DFT results

Q: What does DD-PBE0 on HSE06 geometries give for an oxygen vacancy next to substitutional silicon on the aluminum site in α-Al2O3 in R-3c, No. 167 (charge -2, spin 1/2, about C1 symmetry, nucleus: Al with 5 O at 1.88 to 2.06 Å, 2.29 Å from the atom with the most spin)?
A: The e²qQ/h of ²⁷Al is -18.8 MHz and the atomic spin population (Voronoi partitioning) is 0.035 electrons.

Q: What does r2SCAN on HSE06 geometries give for hydrogen at an interstitial site next to substitutional carbon on the nitrogen site in wurtzite AlN in P63mc, No. 186 (charge -1, spin 1/2, about Cs symmetry, nucleus: Al with 1 H at 1.80 Å, 3 N at 1.92 Å and 1 C at 1.96 Å, 1.8 Å from the atom with the most spin) (remark: this charge is never the stable one)?
A: The e²qQ/h of ²⁷Al is -3.24 MHz and the atomic spin population (Voronoi partitioning) is 0.019 electrons.